Simulation summary

formula & space group & experimental value & method & result \\
\hline
K2ReBr2Cl4 & I4/m & - & r²SCAN+rVV10 & density 3.84 g/cm³; energy above competing phases 0 meV/atom; cohesive energy 3.49 eV/atom \\
LiMg(HF2)3 & R-3m & - & PBE & density 1.87 g/cm³; energy above competing phases 9 meV/atom; cohesive energy 3.88 eV/atom \\
SrPd2Zn2 & I4/mmm & - & r²SCAN+rVV10 & density 7.31 g/cm³; energy above competing phases 56 meV/atom; cohesive energy 3.38 eV/atom; states at Fermi level 0.30 per eV per atom \\
Mn3Fe2O2F8 & P-42_1m & - & r²SCAN+U & density 4.20 g/cm³; energy above competing phases 38 meV/atom \\
ZrPtP & P-6m2 & - & r²SCAN & density 10.33 g/cm³; cohesive energy 6.14 eV/atom; states at Fermi level 0.573 per eV per atom \\
BaMgI4 & I-4 & - & r²SCAN+rVV10 & density 4.39 g/cm³; energy above competing phases 156 meV/atom; cohesive energy 3.15 eV/atom \\
Mo3BC & Cmcm & - & r²SCAN & density 8.90 g/cm³; energy above competing phases 20 meV/atom; cohesive energy 6.41 eV/atom; states at Fermi level 0.45 per eV per atom \\
Nb2V2O7F5 & Cm & - & r²SCAN+rVV10 & density 2.96 g/cm³; energy above competing phases 126 meV/atom; cohesive energy 5.84 eV/atom \\
RbAl2I7 & I4_1 & - & PBE & density 1.85 g/cm³; energy above competing phases 15 meV/atom; cohesive energy 2.55 eV/atom \\
chalcopyrite-type LiPN2 & - & - & r²SCAN & density 2.93 g/cm³ \\
CsInS2 & R-3m & - & r²SCAN+rVV10 & density 4.88 g/cm³; energy above competing phases 97 meV/atom; cohesive energy 3.51 eV/atom \\
K8Ni2Mo3O16 & C2 & - & r²SCAN & density 2.90 g/cm³; energy above competing phases 46 meV/atom; cohesive energy 4.68 eV/atom \\
NbFe6Ge6 & P6/mmm & - & r²SCAN & density 8.11 g/cm³; energy above competing phases 9 meV/atom; cohesive energy 4.55 eV/atom; states at Fermi level 0.49 per eV per atom \\
K6Mn7Sb3O18 & P1 & - & r²SCAN+U & density 4.43 g/cm³; energy above competing phases 37 meV/atom \\
TlBiSe2 & P63/mmc & - & r²SCAN+rVV10 & density 8.05 g/cm³; cohesive energy 3.08 eV/atom \\
KSbO2 & C2/c & - & r²SCAN+rVV10 & density 4.43 g/cm³; energy above competing phases -34 meV/atom; cohesive energy 4.05 eV/atom \\
FeRuTa2O8 & Imm2 & - & r²SCAN+U & density 7.97 g/cm³; energy above competing phases 47 meV/atom \\
Pb2MgWO6 & C2/m & Pb2MgWO6 (C2221): density = 9190 kg/m³, or 9.19 g/cm³ & r²SCAN & density 9.41 g/cm³; energy above competing phases 7 meV/atom; cohesive energy 5.33 eV/atom \\
La2Hg2O2Te3 & I-4m2 & - & r²SCAN & density 7.41 g/cm³; energy above competing phases 47 meV/atom; cohesive energy 4.24 eV/atom \\
Li2ZnH4 & Fd-3m & - & PBE & density 2.27 g/cm³; energy above competing phases 35 meV/atom; cohesive energy 2.12 eV/atom \\
TlTiCl3 & P-1 & - & r²SCAN+U & density 4.48 g/cm³; energy above competing phases -18 meV/atom \\
ThTi2N4 & P2/c & - & r²SCAN & density 6.85 g/cm³; energy above competing phases 49 meV/atom; cohesive energy 6.63 eV/atom \\
Zr2Mn2InGa & Cmcm & - & r²SCAN & density 7.20 g/cm³; cohesive energy 4.21 eV/atom; states at Fermi level 0.463 per eV per atom \\
rocksalt EuSe & - & density = 6.45 g/cm³ (halite), cohesive energy = 861.8 kJ/mol (atomisation enthalpy at 298.15 K, weighted average of three measurements, Knudsen effusion mass spectrometry) & r²SCAN & density 6.68 g/cm³; energy above competing phases -545 meV/atom; cohesive energy 4.69 eV/atom; states at Fermi level 0.24 per eV per atom \\
Ta4SiTe4 & I4/mmm & - & r²SCAN+rVV10 & density 7.30 g/cm³; energy above competing phases 36 meV/atom; cohesive energy 5.89 eV/atom; states at Fermi level 0.13 per eV per atom \\
EuB2OF6 & P-1 & - & r²SCAN+rVV10 & density 4.56 g/cm³; energy above competing phases 41 meV/atom; cohesive energy 5.67 eV/atom \\
GdMg7 & R-3m & - & PBE & density 2.80 g/cm³; cohesive energy 1.79 eV/atom; states at Fermi level 0.47 per eV per atom \\
FeCr2S4 & P-3m1 & FeCr2S4 (daubréelite, Fd-3m): density = 3.83 g/cm³ & r²SCAN & density 3.92 g/cm³; cohesive energy 4.24 eV/atom; states at Fermi level 0.433 per eV per atom \\
PbHfO3 & Ima2 & - & PBE & density 9.91 g/cm³; energy above competing phases 10 meV/atom; cohesive energy 6.25 eV/atom \\
LiRh6SiP3 & P-6m2 & - & r²SCAN & density 8.25 g/cm³; cohesive energy 5.31 eV/atom; states at Fermi level 0.40 per eV per atom \\
ZrOsInGa4 & P4/mmm & - & r²SCAN & density 8.91 g/cm³; cohesive energy 4.27 eV/atom; states at Fermi level 0.34 per eV per atom \\
VMnBe4 & F-43m & - & PBE & density 4.35 g/cm³; energy above competing phases -78 meV/atom; cohesive energy 4.35 eV/atom; states at Fermi level 0.11 per eV per atom \\